Computed values

MnB₂GeO₆ (space group R3̄), ferromagnetic (0001) planes stacked antiferromagnetically | HSE06 hybrid DFT | net magnetic moment 0.0 μB/atom
antiperovskite FeCo₃N | r²SCAN+SOC | net magnetic moment 1.6 μB/atom
lithium manganese iodide LiMnI₄ (space group P2/m) | r²SCAN+rVV10 | net magnetic moment 0.7 μB/atom
CuSn2Zn3O6 (space group P4mm) | r²SCAN+rVV10 | net magnetic moment 0.0 μB/atom